rev-vdW-DF2 predicts that ScCl3 adsorbed on Al/Sc-terminated Al3Sc(111) precovered with 16.4 Al per nm² (1.16 nm² cell) (remark: this method missed its lab check on clean surfaces; the surface itself rearranges) has a binding energy to the surface (negative if bound) of -2.81 eV and a change in adsorption energy relative to the clean surface (positive = weaker binding) of 0.16 eV.
vdW-DF2 gives Hf(MeCp)2Me(OMe) adsorbed on TiN(111), with a full layer of NH in the places of the next N (coverage 0.68 × 10¹⁴ cm⁻², molecular state) (remark: not checked against measurements; an idealized termination) a ΔE_ads (negative means binding) of -0.75 eV.